{"compound": "TaHfWC₃", "space_group": "Imm2", "method": "LDA", "density of states within about 0.2 eV of the Fermi energy [states/eV per atom]": 0.345}
{"compound": "Mo₂Ag₂Cu", "space_group": "I4mm", "method": "r²SCAN", "density of states within about 0.2 eV of the Fermi energy [states/eV per atom]": 0.687}